Simulation summary

At the r2SCAN with HSE06's shift level, a-Si-Ge-O (cation ratio Si:Ge = 72:28) (remark: a learned potential made the glass) shows a calculated Tauc gap of 6.073 eV and a refractive index (633 nm) of 1.517. According to r2SCAN+rVV10, amorphous Si78La22 oxynitride with 47% N (remark: a learned potential made the glass) has a high-frequency dielectric constant of 3.54 and a static dielectric constant of 10.9. According to r2SCAN+rVV10, amorphous zirconium titanium niobium oxide (Ti/(Zr+Ti+Nb) = 0.38, Nb/(Zr+Ti+Nb) = 0.19) (remark: a learned potential made the glass; this method failed its lab check; its conductivities tend to be low) has a thermal conductivity (Allen-Feldman, 100 K) of 0.478 W/mK, a thermal conductivity (Allen-Feldman, 150 K) of 0.690 W/mK, a thermal conductivity (Allen-Feldman, 200 K) of 0.845 W/mK, a thermal conductivity (Allen-Feldman, 250 K) of 0.956 W/mK, a thermal conductivity (Allen-Feldman, 400 K) of 1.13 W/mK and a thermal conductivity (Allen-Feldman, 500 K) of 1.19 W/mK. At the r2SCAN+rVV10 level, amorphous Ta70Zr30 oxide (remark: a learned potential made the glass) shows a vibrational specific heat (harmonic, T = 100 K) of 0.137 J g⁻¹ K⁻¹, a vibrational specific heat (harmonic, T = 150 K) of 0.204 J g⁻¹ K⁻¹, a vibrational specific heat (harmonic, T = 200 K) of 0.256 J g⁻¹ K⁻¹, a vibrational specific heat (harmonic, T = 250 K) of 0.295 J g⁻¹ K⁻¹, a vibrational specific heat (harmonic, T = 300 K) of 0.324 J g⁻¹ K⁻¹ and a vibrational specific heat (harmonic, T = 400 K) of 0.362 J g⁻¹ K⁻¹.